DFT results

[B3LYP-D4/C-PCM] third transition state in the aqueous cleavage of the Hf-O bond of Hf(OH)3-OY(OH)2(H2O) (a cluster model of doped or mixed HfO2) by HF2⁻, 3 further explicit waters, etchant at 1 mol/L, a path on which the metal first binds the new group; at this point: Hf-O breaks: Hf-O distance (bond to the leaving group) = 2.915 Å, magnitude of the imaginary frequency = 102 cm-1
[ωB97X-D3(BJ)] homogeneous gas-phase protolytic reaction between Hf(CH₃O)₃F and CH₃OH producing Hf(CH₃O)₄ and HF: Hf-O distance (new bond in the first product) = 1.93 Å, Hf-O Mayer bond order (new bond in the first product) = 0.98, Hirshfeld charge on the Hf in the first product = 0.88 e, H-F distance (new bond in the second product) = 0.93 Å, H-F Mayer bond order (new bond in the second product) = 0.97
[ωB97X-D3(BJ)] pre-reactive complex for gas-phase ligand exchange between Hf(CH₃O)(CH₃)₃ and Al(CH₃)₃ to form Hf(CH₃)₄ and Al(CH₃O)(CH₃)₂, singlet spin state: Hf-O distance (bond that the reaction breaks) = 1.91 Å, Hf-O Mayer bond order (bond that the reaction breaks) = 1.15, Al-C distance (bond that the reaction breaks) = 2.05 Å, Al-C Mayer bond order (bond that the reaction breaks) = 0.74, Hf-C distance (bond that the reaction forms) = 2.58 Å, Hf-C Mayer bond order (bond that the reaction forms) = 0.37
[B3LYP-D4/C-PCM] first transition state in the aqueous cleavage of the Hf-O bond of HfF3-OSi(OH)3 (a cluster model of a silicate of Hf) by HF with H3O⁺, 3 further explicit waters, etchant at 1 mol/L, its parts already together, a path on which the metal first binds the new group; at this point: Hf-F forms and H transfer: Hf-O distance (bond to the leaving group) = 2.330 Å, magnitude of the imaginary frequency = 87 cm-1, Hf-F distance (forming bond) = 2.861 Å, angle between the forming bond and the bond to the leaving group = 71 degrees